DFT results

At the r2SCAN level, Ag2ScF5 (space group Immm, #71) shows a static dielectric constant of 9.1. According to PBEsol, AlB5Sb5As (space group Pm) has a bulk modulus of 96 GPa. At the r2SCAN level, lanthanum monoxide (space group I-43m, #217) shows a volume of 26.1 Å³/atom. According to PBEsol, TiNbZn6 (space group P4/mmm) (remark: without LO-TO splitting) has a highest zone-center phonon of 267 cm-1. At the PBEsol level, Cu2ZnGeSe2Te2 (space group Fmm2, #42) shows a volume of 23.9 Å³/atom. At the rVV10 level, TlGaSSe (space group P63mc) shows a volume of 27.1 Å³/atom. According to r²SCAN+SOC, TiNb4 (space group R-3m) has a volume of 17.8 Å³/atom. At the LDA+SOC level, VSe4 (space group P4/mcc) (on the lattice of NbSe4) shows a density of states within about 0.2 eV of the Fermi level of 0.371 states/eV per atom.